Calculated properties

According to r²SCAN, CaBe2As2 (space group No. 164) has a specific isochoric heat capacity c_v at T = 298 K of 0.514 J g⁻¹ K⁻¹. At the HSE06 with spin–orbit coupling level, electrons in the conduction band of BaSeF6 (space group No. 166) shows a peak thermoelectric power factor per relaxation time at room temperature of 21 ×10¹⁰ W/(m K² s), a peak thermoelectric power factor per relaxation time at 600 K of 35 ×10¹⁰ W/(m K² s) and a peak thermoelectric power factor per relaxation time at 900 K of 39 ×10¹⁰ W/(m K² s).